Simulation summary

With r²SCAN, we obtain for CaAsO2Br [P21/m] a volume of 18.9 Å³ per atom.
With r2SCAN+rVV10, we obtain for Na2PbCdTe4 [I-4] a volume of 37.9 Å³ per atom.
With r2SCAN+rVV10, we obtain for Na2SrZrCl8 [P2/m] a volume of 27.4 Å³ per atom.
Calculations on MnPd2Au9 [P4/mmm] with r²SCAN yield a volume of 16.9 Å³ per atom.
With r2SCAN+U, we obtain for Ba2CoRuO6 [Cm] a volume of 13.3 Å³ per atom.
With r²SCAN, we obtain for Mg2PdZn2 [C2/c] a volume of 16.5 Å³ per atom.
Calculations on Y2Pd12Ga7 [P-3] with r²SCAN yield a volume of 16.5 Å³ per atom.
Calculations on CaPu2Cl8 [C2/m] with r2SCAN+rVV10 yield a volume of 26.1 Å³ per atom.
With r²SCAN, we obtain for ZrV6P4 [P-6m2] a volume of 13.6 Å³ per atom.
Calculations on ScHf4Zr3N8 [R-3m] with r²SCAN yield a volume of 11.7 Å³ per atom.
Calculations on HfPtZn [P-62m] with r²SCAN yield a volume of 17.0 Å³ per atom.
Calculations on SrYb(CN2)Cl2 [Cm] with r²SCAN yield a volume of 19.6 Å³ per atom.
With r2SCAN+rVV10, we obtain for Ga2Te2Se [Cc] a volume of 29.4 Å³ per atom.
Calculations on Tl2PbHgO2 [P21/m] with r2SCAN+rVV10 yield a volume of 23.8 Å³ per atom.
With r2SCAN+U, we obtain for Cr2P5O15 [P2/c] a volume of 12.3 Å³ per atom.
With r2SCAN+U, we obtain for K3MoF8 [C2/c] a volume of 15.8 Å³ per atom.